Formula, Space group, Case, Theory, Adsorption energy of H by HSE06 [eV]
TiMo₃, "Immm, no. 71", (112) facet, the study of adsorption in HSE06 (starting from r2SCAN's structures), -1.04
chalcopyrite LiAlTe₂, -, (110) facet, the study of adsorption in HSE06 (starting from r2SCAN's structures), 0.78